Calculated properties

crystal & symmetry & system & theory & remark & result \\
\hline
CuPt2S4 & P2/m & O on S's site, site 2n at 0.24 0.5 0.78, in the growth that favours it most & r2SCAN with HSE06 band edges & - & formation energy (charge 0, Fermi level at VBM) 1.40 eV \\
Mo$_5$O$_{14}$ & P$\bar{1}$ & - & r2SCAN+U & - & volume 15.0 Å³ per atom \\
V$_{10}$Si$_6$C & P$\bar{3}$1m & (0001) facet, outermost layer V$_3$Si$_3$, subsurface V$_2$C & r2SCAN & - & vacuum work function 4.42 eV \\
Cr$_3$Al$_4$ & I4/mmm & (101) facet, outermost layer a half-occupied layer of Cr, subsurface Al and Cr & r2SCAN & - & vacuum work function 4.06 eV \\
CdI2-type nickel(IV) oxide & - & C substitutional on O (CO) & HSE06 & further charges may be stable & (0/1-) defect level above the top of the valence band 1.61 eV; (0/1-) defect level below the bottom of the conduction band 0.87 eV \\
Ru2HfSi & Fm-3m & As on Si's site, in the growth that favours it most & r2SCAN with HSE06 band edges & - & defect formation energy with E$_F$ halfway between the VBM and CBM 0.99 eV \\
Pr$_3$UO$_6$Cl$_3$ & P6$_3$/m & neutral missing Pr atom (VPr), Pr-rich & r2SCAN & - & formation energy before relaxation 14.17 eV \\
cubic WMnSrBaO6 (111) surface & F-43m & top layer a half layer of Mn, then BaO3, from the bulk band edges & r2SCAN+U & - & ionisation energy 3.17 eV \\